Computed values

HSE06 predicts that F on O's site next to Sc on Hf's site in monoclinic HfO2 (P21/c) (charge +1, spin 1/2, on the O site with 3 Hf at a mean 2.08 Å, about C1 symmetry, nucleus: O with 3 Hf at 2.04 to 2.19 Å, 2.69 Å from the atom with the most spin) has a spin-up minus spin-down p occupation in the atom's PAW sphere of 0.058 electrons.